Crystal; Space group; Theory; Remark; Calculated band gap [eV]
Pa2Se4I; Ima2, #46; HSE06 hybrid DFT; -; 1.33
HoCdRhO4; Imma, #74; HSE06 hybrid DFT; 4f levels left out; 1.88